optB88-vdW on rev-vdW-DF2 geometries run on clean Ta-terminated θ-TaN(0001), ordered monolayer of the thiol C8H18S (R-SH → RS* + ½ H2, R = octyl), 5.38 molecules/nm², 2 per cell (remark: not checked against measurements; noisy by about 0.05 eV) finished: work function Φ of the uncoated substrate = 5.27 eV
BEEF-vdW on rev-vdW-DF2 geometries run on pristine Al(111), ordered monolayer of the phosphonic acid C12H27O3P (R-PO(OH)2 → RPO3H* + ½ H2, R = dodecyl), 4.15 molecules/nm², 2 per cell (remark: not checked against measurements) finished: work function Φ of the uncoated substrate = 4.27 eV
optB88-vdW on rev-vdW-DF2 geometries run on pristine Ni(111), ordered monolayer of the carboxylic acid C9H18O2 (R-COOH → RCOO* + ½ H2, R = octyl), 5.5 molecules/nm², 2 per cell (remark: not checked against measurements; noisy by about 0.05 eV) finished: work function Φ of the uncoated substrate = 5.39 eV
r2SCAN+rVV10 on rev-vdW-DF2 geometries run on pristine Ru(0001), ordered monolayer of C6H6O (R-OH → RO* + ½ H2, R = phenyl), 3.17 molecules/nm², 1 per cell (remark: not checked against measurements) finished: work function Φ of the uncoated substrate = 5.17 eV
optB88-vdW on rev-vdW-DF2 geometries run on pristine W(110), ordered monolayer of the carboxylic acid C7HF5O2 (R-COOH → RCOO* + ½ H2, R = pentafluorophenyl), 3.54 molecules/nm², 2 per cell (remark: not checked against measurements; noisy by about 0.05 eV) finished: work function Φ of the uncoated substrate = 5.06 eV
optB88-vdW on rev-vdW-DF2 geometries run on pristine Pd(111), ordered monolayer of the thiol C12H26S (R-SH → RS* + ½ H2, R = dodecyl), 5.09 molecules/nm², 1 per cell (remark: not checked against measurements; r2SCAN+rVV10's magnetism here may be an artefact; noisy by about 0.05 eV) finished: work function Φ of the uncoated substrate = 5.59 eV
rev-vdW-DF2 run on pristine Ir(111), ordered monolayer of the carboxylic acid C9H18O2 (R-COOH → RCOO* + ½ H2, R = octyl), 5.24 molecules/nm², 1 per cell (remark: not checked against measurements) finished: work function Φ of the uncoated substrate = 5.79 eV
r2SCAN+rVV10 on rev-vdW-DF2 geometries run on pristine Ta(110), ordered monolayer of the amine C6H7N (R-NH2 → RNH2*, R = phenyl), 3.72 molecules/nm², 2 per cell (remark: not checked against measurements) finished: work function Φ of the uncoated substrate = 5.02 eV
optB88-vdW on rev-vdW-DF2 geometries run on pristine Au(111), ordered monolayer of the alkyne C8H6 (R-C≡CH → RCC* + ½ H2, R = phenyl), 3.92 molecules/nm², 2 per cell (remark: not checked against measurements; noisy by about 0.05 eV; without the herringbone reconstruction) finished: work function Φ of the uncoated substrate = 5.51 eV
rev-vdW-DF2 run on bare WC(0001), ending in W, ordered monolayer of the carboxylic acid C5H10O2 (R-COOH → RCOO* + ½ H2, R = butyl), 3.9 molecules per nm², 2 per cell (remark: not checked against measurements) finished: work function Φ of the uncoated substrate = 5.12 eV
r2SCAN+rVV10 on rev-vdW-DF2 geometries run on bare Ti(0001), ordered monolayer of the amine C8H19N (R-NH2 → RNH2*, R = octyl), 4.49 molecules per nm², 1 per cell (remark: not checked against measurements; r2SCAN+rVV10's magnetism here may be an artefact) finished: work function Φ of the uncoated substrate = 4.62 eV
rev-vdW-DF2 run on clean RuO2(110) surface, ordered monolayer of the amine C8H19N (R-NH2 → RNH2*, R = octyl), 2.55 molecules/nm², 1 per cell (remark: not checked against measurements; r2SCAN+rVV10's magnetism here may be an artefact) finished: work function Φ of the uncoated substrate = 5.68 eV
r2SCAN+rVV10 on rev-vdW-DF2 geometries run on clean tetragonal W2N(001) with the β-Mo2N structure, ordered monolayer of the thiol C18H38S (R-SH → RS* + ½ H2, R = octadecyl), 5.46 molecules/nm², 1 per cell (remark: not checked against measurements) finished: work function Φ of the uncoated substrate = 3.92 eV
rev-vdW-DF2 run on pristine Ag(111), ordered monolayer of the thiol C11H24OS (R-SH → RS* + ½ H2, R = 11-hydroxyundecyl), 4.63 molecules/nm², 1 per cell (remark: not checked against measurements) finished: work function Φ of the uncoated substrate = 4.77 eV
optB88-vdW on rev-vdW-DF2 geometries run on clean RuAl(110) surface, ordered monolayer of the amine C10H6F17N (R-NH2 → RNH2*, R = 1H,1H,2H,2H-perfluorodecyl), 2.28 molecules/nm², 2 per cell (remark: not checked against measurements; r2SCAN+rVV10's magnetism here may be an artefact; noisy by about 0.05 eV) finished: work function Φ of the uncoated substrate = 4.93 eV
optB88-vdW on rev-vdW-DF2 geometries run on clean NiAl(110) surface, ordered monolayer of the phosphonic acid C10H6F17O3P (R-PO(OH)2 → RPO3H* + ½ H2, R = 1H,1H,2H,2H-perfluorodecyl), 2.47 molecules/nm², 2 per cell (remark: not checked against measurements; noisy by about 0.05 eV) finished: work function Φ of the uncoated substrate = 4.87 eV
r2SCAN+rVV10 on rev-vdW-DF2 geometries run on pristine Co(0001), ordered monolayer of the carboxylic acid C11H5F17O2 (R-COOH → RCOO* + ½ H2, R = 1H,1H,2H,2H-perfluorodecyl), 3.81 molecules/nm², 2 per cell (remark: not checked against measurements) finished: work function Φ of the uncoated substrate = 5.12 eV
optB88-vdW on rev-vdW-DF2 geometries run on pristine Pt(111), ordered monolayer of the sulfonic acid C18H38O3S (R-SO3H → RSO3* + ½ H2, R = octadecyl), 3.75 molecules/nm², 1 per cell (remark: not checked against measurements; noisy by about 0.05 eV) finished: work function Φ of the uncoated substrate = 6.00 eV
BEEF-vdW on rev-vdW-DF2 geometries run on pristine Cu(100), ordered monolayer of the phosphonic acid C11H26NO3P (R-PO(OH)2 → RPO3H* + ½ H2, R = 11-aminoundecyl), 5.26 molecules/nm², 2 per cell (remark: not checked against measurements) finished: work function Φ of the uncoated substrate = 4.73 eV
optB88-vdW on rev-vdW-DF2 geometries run on pristine Re(0001), ordered monolayer of the carboxylic acid C19H38O2 (R-COOH → RCOO* + ½ H2, R = octadecyl), 4.36 molecules/nm², 2 per cell (remark: not checked against measurements; noisy by about 0.05 eV) finished: work function Φ of the uncoated substrate = 5.26 eV